First-principles data

Task: estimate the HSE result for Ir on Si's site in β-Si3N4 [P63/m] (net spin 0 μB at charge +1 and 1 μB at charge 0).
Answer: transition level above valence band (+1/0) 1.60 eV and transition level below conduction band (+1/0) 4.16 eV

Task: estimate the B3LYP-D4/C-PCM with 12 explicit outer waters result for [Fe(CN)(H2O)5]⁺(aq) (octahedral, quintet, ligand bound by 1 C; ligand, in any protonation state: cyanide).
Answer: mean bond length from Fe to the ligand's C 2.132 Å, mean bond length from Fe to water 2.202 Å, number of hydrogen bonds donated to the outer waters 10 and number of hydrogen bonds accepted from the outer waters 7

Q: What does HSE06 on r2SCAN geometries give for an O atom (bonded to 2 In and 2 Zn at 1.92 to 2.31 Å) in amorphous mixed oxide of indium, gallium and zinc in the atomic proportions 5:1:3 (defect-free, quenched sample 3) (remark: such values missed their lab check; a learned potential made the glass; the sign means little, as η is near 1)?
A: The quadrupole coupling C_Q of ¹⁷O is -3.23 MHz.

Q: What does HSE06 on r2SCAN geometries give for an O atom (bonded to 1 In and 2 Ga; 2.57 Å from the defect) at an O vacancy holding one H (charge -1; as H on metal; the missing O was bonded to 1 In, 1 Ga and 2 Zn; nearest metals Ga at 1.7 Å, Zn at 2.0 Å, Zn at 2.4 Å, In at 3.1 Å and Ga at 3.2 Å) in InGaZnO4 (amorphous) (remark: such values missed their lab check; a learned potential made the glass; it may ionize in a larger cell; metals trap two of the electrons, and in HSE06 such forms are almost never as stable as charge +1)?
A: The quadrupole coupling C_Q of ¹⁷O is 4.41 MHz.

Task: estimate the r²SCAN result for the Σ9 (111)/(-1-15)[1-10] asymmetric tilt grain boundary in rock-salt MgO.
Answer: shortest Mg-Mg distance 2.69 Å, shortest Mg-O distance 1.90 Å and shortest O-O distance 2.67 Å

Q: What does r2SCAN+rVV10 give for vacancy-compensated Ga-doped Pca2₁ ZrO2, Ga on 6.25% of cation sites and vacancies on 1.56% of O sites ((111) film at +3% biaxial strain, one quasi-random Zr30Ga2O63 cell, single domain, axis 1 the long one and 3 along the polarization as counted from fluorite) (remark: not checked against measurements; the polar phase is strongly distorted)?
A: The piezoelectric constant e33 is -1.24 C/m², the piezoelectric constant e31 is -1.86 C/m², the piezoelectric constant e32 is -1.45 C/m², the piezoelectric constant e15 is 0.03 C/m² and the piezoelectric constant e24 is 0.85 C/m².

Q: What does ωB97X-D3(BJ) give for gaseous Mo(SiH3O)(OH)I2?
A: The dipole moment is 1.49 D.

Q: What does r2SCAN+rVV10 give for the etch step (*O)2SiF(OH) + HF(g) → (*O)SiF2(OH) + *OH (HF breaking the Si-O back bond) on α-quartz SiO2(0001) with 9.7 geminal silanols per nm² (1.44 nm² cell)?
A: The zero-point correction to the activation barrier (from the adsorbed state) is -0.05 eV, the zero-point correction to the transition-state energy (relative to the separated reactants) is 0.04 eV, the zero-point correction to the adsorption energy before reaction is 0.09 eV and the zero-point correction to the reaction energy (from the separated reactants to the product) is 0.10 eV.

Task: estimate the r2SCAN+rVV10 result for Si-doped polar orthorhombic Hf0.5Zr0.5O2 (Pca2₁) with Si on 6.25% of cation sites ((111) film at 0% biaxial strain, one quasi-random Hf15Zr15Si2O64 cell, uniform polarization reversal through the tetragonal structure) (remark: the tetragonal structure is distorted).
Answer: mean travel of the anions relative to the cations 0.472 Å and effective charge of an anion over its travel -1.95 e

Q: What does ωB97M-V//ωB97X-D3(BJ) give for the gas-phase dissociation GaMePh⁺ → GaMe⁺ + Ph (remark: not checked against measurements)?
A: The dissociation energy at 0 K is 3.83 eV.

Task: estimate the r²SCAN result for ZrO2, tetragonal, S.G. P42/nmc, 6.25% of cation sites occupied by Si (clamped to the polar phase's (111) plane at +1% biaxial strain, in its own lowest orientation, one quasi-random Zr30Si2O64 cell) (remark: not checked against measurements; the tetragonal cell is distorted, and is tetragonal only on average).
Answer: mean optical permittivity 4.92

Task: estimate the RPBE//rev-vdW-DF2 result for CH3CH2CH3_ad → CH3CHCH3_ad + H_ad on Al-terminated γ-TiAl (110).
Answer: energy of the transition state relative to the gas-phase reactant 1.95 eV

Q: What does HSE give for the C_i-Ga_Si complex in silicon (net spin 0 μB at charge +1 and 1 μB at charge 0, in a metastable form at charge +1) (remark: one charge would lose its carrier to a band)?
A: The transition level above valence band (+1/0) is -0.07 eV and the transition level below conduction band (+1/0) is 1.21 eV.

Q: What does transition-state theory on rev-vdW-DF2//r2SCAN+rVV10 give for the reaction MoOF4 → MoOF3* + F* on a-WO3 with 4.1 OH/nm² (W native oxide model) (1.46 nm² cell, gas at 10 Pa) (remark: this method missed its lab check on sticking probabilities; one patch of a glass that a learned potential made; other bonds change too; the product can fall back, so it assumes a further step that takes 1 s; with estimated vibrations)?
A: The log10 of the net rate per site in s⁻¹, ignoring competing reactions (150 °C) is -7.0, the log10 of the net rate per site in s⁻¹, ignoring competing reactions (250 °C) is -8.2, the log10 of the net rate per site in s⁻¹, ignoring competing reactions (350 °C) is -9.0 and the log10 of the net rate per site in s⁻¹, ignoring competing reactions (450 °C) is -9.5.

Task: estimate the r2SCAN on r2SCAN+rVV10 geometries result for the reaction Si-O + HCl → Si-Cl + H-O of one molecule with one Si-O bond in FSG dielectric (SiOF) with [F] = 7 at.% (Si36F8O68) (at one 1.62 Å bond picked as typical, with the attacked Si bonded to 4 O, and the leaving O to 2 Si at an angle of 142° to the bond) (remark: not checked against measurements; the glass is a bond-switching model).
Answer: energy of the molecule beside the bond before it reacts (relative to the free gas and the empty glass) -0.22 eV

Task: estimate the harmonic transition-state theory on rev-vdW-DF2 result for AlF3* → AlF2* + F* on Rh(111) (remark: this method missed its lab check on barriers).
Answer: log10 of the forward rate constant in s⁻¹ (200 °C) 1.1, log10 of the forward rate constant in s⁻¹ (300 °C) 3.2, log10 of the forward rate constant in s⁻¹ (400 °C) 4.7, log10 of the backward rate constant in s⁻¹ (300 °C, per site at unit coverages) 11.7 and log10 of the reaction probability per collision from the gas (300 °C) -2.2